monoclinic CrS: calculated and measured properties

### Formation energy
| source | value | notes |
|---|---|---|
| lab | -155.6 kJ/mol, or -0.8063 eV/atom | formation enthalpy, monoclinic, 298 K |
| lab | -155.65 kJ/mol, or -0.8066 eV/atom | formation enthalpy, monoclinic, 298 K |
| HSE06 | -1.029 eV/atom | calculated |
| PBE0 | -1.034 eV/atom | calculated |
| RPBE | -0.497 eV/atom | calculated |
| LDA | -0.579 eV/atom | calculated |
| MS2 | -0.669 eV/atom | calculated |
| PBEsol | -0.562 eV/atom | calculated |
| B3LYP | -1.015 eV/atom | calculated |
| rev-vdW-DF2 | -0.567 eV/atom | calculated |
| PBE | -0.517 eV/atom | calculated |
| HSEsol | -1.034 eV/atom | calculated |
| revPBE | -0.494 eV/atom | calculated |
| LAK | -0.902 eV/atom | calculated |
| r2SCAN | -0.877 eV/atom | calculated |
| BLYP | -0.519 eV/atom | calculated |